Computed values

HSE gives Sb incorporated on the N sublattice in wurtzite AlN (N↑ − N↓ equivalent to 2 μB at q = +2 and 1 μB at q = +1) (remark: the spin is unsure; such values missed their lab check) a Franck–Condon energy E$_{FC}$ in final charge state +2, from the ground-state geometry of initial charge state +1 of 0.63 eV, a HR factor, q = +2, starting at the q = +1 geometry of 11, an effective phonon energy at charge +2, +2/+1 configuration coordinate of 46 meV, a Franck–Condon energy E$_{FC}$ in final charge state +1, from the ground-state geometry of initial charge state +2 of 0.68 eV, a HR factor, q = +1, starting at the q = +2 geometry of 12 and an effective phonon energy at charge +1, +2/+1 configuration coordinate of 48 meV. TASK on r²SCAN geometries predicts that cerium-doped α-Ga$_2$O$_3$, R-3c, with Ce substituting for 1.56% of the Ga atoms (6.5×10²⁰ /cm³) (neutral dopants on a regular lattice, r2SCAN cell of the dopant-free crystal, SOC off) (remark: not checked against measurements; dopant states pin the Fermi level, so the carrier count is an estimate) has a conduction band velocity normalized to the undoped band's at the level one electron per dopant would reach (corrected for the dopant array's band folding) of 0.98, a conduction-band unfolding weight at the nominal Fermi energy for one electron per impurity of 95 %, a Ce-derived fraction of the conduction band (CB) at the nominal Fermi level for one electron per impurity of 1.8 % and a replaced-atom character of the undoped conduction band at the energy corresponding to a filling of one electron per dopant of 0.9 %. GGA-PBEsol predicts that Ti at the Σ17 (410)[001] symmetric tilt grain boundary in fcc Cu (substituting for Cu, 1.26 solute atoms per nm²) (remark: the functionals differ on the solute's moment) has a titanium solute magnetic moment of 0.00 μB. DD-PBE0 on HSE06 geometries gives B on Si's site next to N on O's site in HfSiO4 in I41/amd (charge -1, spin 1/2, about Cs symmetry, nucleus: Hf with 7 O at 2.11 to 2.36 Å and 1 N at 2.24 Å, 2.24 Å from the atom with the most spin) (remark: the isotropic part lacks core polarization) a ¹⁷⁷Hf isotropic hyperfine parameter a$_{iso}$ of -21.0 MHz and a dipolar ¹⁷⁷Hf hyperfine coupling constant T (A∥ = a$_{iso}$ + 2T) of -0.57 MHz.